Calculated properties

Formula; System; Theory; Remark; Vertical trap level above EV of Si0.75Ge0.25, charge state -1 → -2 [eV]; Ionic relaxation energy in charge state -2 after a vertical transition from charge state -1 [eV]; Vertical trap level above EV of Si0.75Ge0.25, charge state -2 → -1 [eV]; Ionic relaxation energy in charge state -1 after a vertical transition from charge state -2 [eV]; Mass-weighted displacement ΔQ between charge states -1 and -2 [amu^½ Å]
Au on Si's site near the interface of pseudomorphic Si0.75Ge0.25 on Si(001); 2.0 Å from interface 1 into the Si, bonded to 4 Si atoms; HSE06; "one site in one model; one charge is only metastable"; 1.01; 0.11; 0.77; 0.13; 2.0